Calculated properties

With r2SCAN+rVV10, we obtain for Fm-3m PbSe(111) on a P63/mmc WSe2(0001) substrate a work per unit area to separate the interface into two free surfaces of 0.260 J/m2, a minimum interfacial distance of 3.38 Å and a dipole potential step across the interface of -0.0189 eV.